According to r²SCAN, a substitutionally disordered alloy of YSi0.5Ga0.5 (Cmcm) has a mean nearest neighbour distances (Si–Si) of 2.49 Å, a mean nearest neighbour distances (Si–Ga) of 2.54 Å and a mean nearest neighbour distances (Ga–Ga) of 2.57 Å.
At the r2SCAN+rVV10 level, a substitutionally disordered alloy of Mg0.25Mn0.75Se (F-43m) shows a mean nearest neighbour distances (Mg–Se) of 2.56 Å and a mean nearest neighbour distances (Mn–Se) of 2.52 Å.
According to r2SCAN+rVV10, a substitutionally disordered alloy of MgZnSe (Mg content 25%) (P63mc) has a mean nearest neighbour distances (Mg–Se) of 2.55 Å and a mean nearest neighbour distances (Zn–Se) of 2.45 Å.
According to r2SCAN+U, a substitutionally disordered alloy of (Fe0.25Ga0.75)2O3 (R-3c) has a mean nearest neighbour distances (Fe–O) of 2.03 Å and a mean nearest neighbour distances (Ga–O) of 2.00 Å.
According to r²SCAN, a substitutionally disordered alloy of ZnCdS (Zn content 49.1%) (F-43m) has a mean nearest neighbour distances (Zn–S) of 2.36 Å and a mean nearest neighbour distances (Cd–S) of 2.53 Å.
At the r2SCAN+rVV10 level, a substitutionally disordered alloy of Ge0.5In0.5Te (Fm-3m) shows a mean nearest neighbour distances (Ge–Te) of 3.01 Å and a mean nearest neighbour distances (In–Te) of 3.08 Å.
At the r²SCAN level, a substitutionally disordered alloy of Sr4Ir0.25Pd0.75O6 (R-3c) shows a mean nearest neighbour distances (Ir–O) of 2.06 Å and a mean nearest neighbour distances (Pd–O) of 2.06 Å.
According to r²SCAN, a substitutionally disordered alloy of (Lu0.75Bi0.25)2Ru2O7 (Fd-3m) has a mean nearest neighbour distances (Lu–O) of 2.36 Å and a mean nearest neighbour distances (Bi–O) of 2.45 Å.
At the r2SCAN+U level, a substitutionally disordered alloy of LaTi0.5Pd0.5O3 (Pnma) shows a mean nearest neighbour distances (Ti–O) of 2.00 Å and a mean nearest neighbour distances (Pd–O) of 2.25 Å.
According to r²SCAN, a substitutionally disordered alloy of RhAlIn (In content 76.7%) (Pm-3m) has a mean nearest neighbour distances (Rh–Al) of 2.67 Å and a mean nearest neighbour distances (Rh–In) of 2.76 Å.
At the r²SCAN level, a substitutionally disordered alloy of Zn(Ga0.75Rh0.25)2O4 (Fd-3m) shows a mean nearest neighbour distances (Ga–O) of 1.99 Å and a mean nearest neighbour distances (Rh–O) of 2.04 Å.
According to r²SCAN, a substitutionally disordered alloy of CaAu0.5Cu0.5In2 (Cmcm) has a mean nearest neighbour distances (Ca–Au) of 3.19 Å, a mean nearest neighbour distances (Ca–Cu) of 3.19 Å, a mean nearest neighbour distances (Au–In) of 2.85 Å and a mean nearest neighbour distances (Cu–In) of 2.76 Å.
At the r2SCAN+U level, a substitutionally disordered alloy of YTi0.25Cr0.75O3 (Pnma) shows a mean nearest neighbour distances (Ti–O) of 2.03 Å and a mean nearest neighbour distances (Cr–O) of 1.99 Å.
According to r²SCAN, a substitutionally disordered alloy of Sn0.619Ge0.381O2 (P42/mnm) has a mean nearest neighbour distances (Sn–O) of 2.05 Å and a mean nearest neighbour distances (Ge–O) of 1.92 Å.
At the r²SCAN level, a random alloy of Mn3Ag0.5Cu0.5N (Pm-3m) shows a mean nearest neighbour distances (Mn–Ag) of 2.84 Å and a mean nearest neighbour distances (Mn–Cu) of 2.79 Å.
According to r²SCAN, a substitutionally disordered alloy of (Ga0.625Al0.375)2O3 (R-3c) has a mean nearest neighbour distances (Ga–O) of 1.99 Å and a mean nearest neighbour distances (Al–O) of 1.93 Å.
At the r²SCAN level, a substitutionally disordered alloy of Cu2Zn0.5Mn0.5SiSe4 (Pmn21) shows a mean nearest neighbour distances (Zn–Se) of 2.48 Å and a mean nearest neighbour distances (Mn–Se) of 2.54 Å.
At the r2SCAN+rVV10 level, a substitutionally disordered alloy of Sc0.25Ti0.75Te (P63/mmc) shows a mean nearest neighbour distances (Sc–Te) of 2.91 Å and a mean nearest neighbour distances (Ti–Te) of 2.87 Å.
According to r²SCAN, a substitutionally disordered alloy of (Gd0.75Y0.25)2Ti2O7 (Fd-3m) has a mean nearest neighbour distances (Gd–O) of 2.43 Å and a mean nearest neighbour distances (Y–O) of 2.41 Å.
According to r²SCAN, a random alloy of LuV0.5As0.5O4 (I41/amd) has a mean nearest neighbour distances (V–O) of 1.71 Å and a mean nearest neighbour distances (As–O) of 1.69 Å.
At the r2SCAN+rVV10 level, a substitutionally disordered alloy of W0.744Te0.256S2 (R3m) shows a mean nearest neighbour distances (W–S) of 2.42 Å and a mean nearest neighbour distances (Te–S) of 2.72 Å.
According to r²SCAN, a substitutionally disordered alloy of Co2Mn0.75Ta0.25Al (Fm-3m) has a mean nearest neighbour distances (Co–Mn) of 2.48 Å and a mean nearest neighbour distances (Co–Ta) of 2.49 Å.
At the r²SCAN level, a random alloy of Nb0.25V0.75 (Im-3m) shows a mean nearest neighbour distances (Nb–Nb) of 2.74 Å, a mean nearest neighbour distances (Nb–V) of 2.70 Å and a mean nearest neighbour distances (V–V) of 2.63 Å.
According to r2SCAN+U, a random alloy of LaTi0.75Cr0.25O3 (Pnma) has a mean nearest neighbour distances (Ti–O) of 2.04 Å and a mean nearest neighbour distances (Cr–O) of 2.00 Å.